Within PBE+D3(BJ), Ga3 In1 Se3 Te1 (P3m1) (+3% [11-20] uniaxial strain, lateral dimensions fixed) is found to have a lowest zone-center optical phonon frequency (negative if imaginary) of 15.98 cm-1.